First-principles data

Crystal, Symmetry, Case, Theory, Computed direct band gap [eV]
TiSiC2, P3m1, "(11-20) surface, 6.5 Å film", HSEsol, 1.661
CdHg2Zn3Se6, Cm, "(010) slab, 6.3 Å film", PBEsol+D3, 1.280